Computed values

AlCdSbTe (space group #160), bands: hse06, direction: fastest, kelvin: 300, field: 100, length: 50 | ensemble Monte Carlo (on r2SCAN's valleys corrected by HSE06) | Monte Carlo electron mobility along the field 1400 cm²/(V s)